DFT results

Task: estimate the harmonic transition-state theory on rev-vdW-DF2 result for the reaction CC(O)CO* → CC(C)O* + O* on Ir(100) (remark: this method missed its lab check on barriers).
Answer: log10 of the rate constant of the forward reaction in s⁻¹ at 200 °C -0.5, log10 of the rate constant of the forward reaction in s⁻¹ at 300 °C 1.6, log10 of the rate constant of the forward reaction in s⁻¹ at 400 °C 3.1 and log10 of the reverse rate constant in s⁻¹ at 300 °C, per site at unit coverages 5.7